[RPBE//rev-vdW-DF2] reaction Al(EtCp)Cl* → Al(EtCp)* + Cl* on Al-terminated NiAl(100) (remark: an adsorbate's ring lies on the surface, and has nearly left its metal): activation barrier relative to the adsorbed reactant = 0.40 eV
[r²SCAN+rVV10//rev-vdW-DF2] decomposition step of surface-bound cyclic C(CH2CH3)CH2CH2CH2CH2 to cyclic C(CH2CH3)CH2CH2CH2CH plus adsorbed H on Co/Si-terminated CoSi2(110) (remark: the same calculation in rev-vdW-DF2 missed its lab check): activation barrier relative to the adsorbed reactant = 0.57 eV
[r²SCAN+rVV10//rev-vdW-DF2] the reaction (CH3)2NNH2* → N(CH3)2* + NH2* on Ru(0001) precovered with 0.6 cymene per nm², 1.59 nm² cell, cymene: p-cymene (remark: the same calculation in rev-vdW-DF2 missed its lab check on clean surfaces' barriers): activation barrier relative to the adsorbed reactant = 0.45 eV
[rev-vdW-DF2] the reaction Ir(cyclo[CH2CHCHCHCHCH])(EtCp)* → Ir(EtCp)* + cyclo[CH2CHCHCHCHCH]* on Ir(100) (remark: this method missed its lab check; an adsorbate's ring lies on the surface, and has nearly left its metal): activation barrier relative to the adsorbed reactant = 0.81 eV
[rev-vdW-DF2] reaction CoCp(CO)2* → Co(cyclo[CCHCHCHCH])(CO)2* + H* on Co/Si-terminated CoSi(100) precovered with 5.1 I per nm², simulation cell of 1.56 nm² in the surface plane (remark: this method missed its lab check on clean surfaces' barriers; the barrier may be too high, as the path starts above the reactants' lowest state): activation barrier relative to the adsorbed reactant = 0.70 eV, saddle-point energy with respect to the gaseous reactant = 0.13 eV, coverage-induced shift of the transition-state energy from its clean-surface value, both relative to the gas phase = 2.23 eV
[RPBE//rev-vdW-DF2] surface reaction Rh(acac)(CO)2* → Rh(CH3C(O)CHC(CH2)O)(CO)2* + H* on the Rh(111) surface carrying 3.8 preadsorbed CO per square nanometre, 1.57 nm² cell, acac: acetylacetonate: activation barrier relative to the adsorbed reactant = 0.50 eV, saddle-point energy with respect to the gaseous reactant = -0.05 eV, coverage-induced shift of the transition-state energy from its clean-surface value, both relative to the gas phase = 0.20 eV
[rev-vdW-DF2] the reaction Si2H6* → 2 SiH3* on Ni/Si-terminated NiSi(111) precovered with 1.9 (Cp) per nm², 1.54 nm² cell (remark: this method missed its lab check on clean surfaces' barriers; only an estimate, as no saddle converged): activation barrier relative to the adsorbed reactant = 0.54 eV, activation barrier for the back reaction starting from separately adsorbed products = 1.97 eV, saddle-point energy with respect to the gaseous reactant = 0.07 eV
[optB88-vdW//rev-vdW-DF2] reaction Cu(acac)2* → Cu(CH3C(O)CHC(CH2)O)(acac)* + H* on Al-terminated θ-CuAl2(001), acac: acetylacetonate (remark: the same calculation in rev-vdW-DF2 missed its lab check; the surface itself rearranges; it probably has a faster way to split): activation barrier relative to the adsorbed reactant = 1.16 eV
[r²SCAN+rVV10//rev-vdW-DF2] the reaction CH3NC* → CH2NC* + H* on Al/Ru-terminated RuAl(110) (remark: the same calculation in rev-vdW-DF2 missed its lab check; the slab's lower magnetic state isn't used): activation barrier relative to the adsorbed reactant = 0.96 eV
[rev-vdW-DF2] AlHCl* → AlH* + Cl* on the Al-terminated Ni2Al3(10-11) surface (remark: this method missed its lab check): activation barrier relative to the adsorbed reactant = 0.23 eV
[rev-vdW-DF2] the reaction Si3H8* → SiH3SiHSiH3* + H* on Si-terminated tetragonal WSi2(112) precovered with 9.6 CO per nm², 1.24 nm² cell (remark: this method missed its lab check on clean surfaces' barriers; the surface itself rearranges; the layer rearranges into a lower form than its reference; the layer has a lower arrangement that the search missed; counts from the reactant's rearranged layer; the top may be too high, as its layer is in a higher form than the reactant's; the search may have missed a lower arrangement of the layer; may include a further rebuilding of the surface; the layer is metastable; the top lies below the separated reactants or products): activation barrier relative to the adsorbed reactant = 1.35 eV
[RPBE//rev-vdW-DF2] surface reaction MoF6_ads → MoF5_ads + F_ads on Mo(321) with 5.4 × 10¹⁴ cm⁻² of preadsorbed Al, simulation cell of 1.11 nm² in the surface plane (remark: the top lies below the separated reactants or products): activation barrier relative to the adsorbed reactant = -0.01 eV, saddle-point energy with respect to the gaseous reactant = -1.69 eV
[r²SCAN+rVV10//rev-vdW-DF2] the reaction SiH3CH3* → SiH2CH3* + H* on Si-terminated MnP-type RhSi(011) (axes b < a < c) precovered with 12.6 Si per nm², 1.58 nm² cell (remark: the same calculation in rev-vdW-DF2 missed its lab check on clean surfaces' barriers; the search may have missed a lower arrangement of the layer): activation barrier relative to the adsorbed reactant = 0.53 eV, activation barrier for the back reaction starting from separately adsorbed products = 1.49 eV, saddle-point energy with respect to the gaseous reactant = 0.19 eV
[RPBE//rev-vdW-DF2] reaction SiH2CH3* → CH3* + SiH2* on Si/Ti-terminated C54-TiSi2(131) (axes a < b < c) (remark: the saddle has no imaginary mode on a rigid slab): activation barrier relative to the adsorbed reactant = 0.60 eV
[rev-vdW-DF2] cyclo[CH(SiH2)CHCHCHCH](a) → Cp(a) + SiH2(a) step on a Mo5Si3(110) slab with Si termination (remark: this method missed its lab check): activation barrier relative to the adsorbed reactant = 0.99 eV
[RPBE//rev-vdW-DF2] the reaction CH2CO* → CHCO* + H* on Cu(111) (remark: the reactant is unbound in this method, so this means little): activation barrier relative to the adsorbed reactant = 1.08 eV